compound; system; method; remark; a-axis lattice parameter [Å]; c-axis length [Å]
GaN in the wurtzite structure; (0001) epitaxial film, in-plane biaxial strain 0%; GGA-PBEsol; not checked against measurements; 3.183; 5.186